Computed values

1. MnFe2Ge3 (space group Cmmm): r2SCAN meta-GGA maximum sphere-projected spin moment 2.52 μ_B
2. HfCoRuSn (space group F-43m): r2SCAN meta-GGA maximum sphere-projected spin moment 1.42 μ_B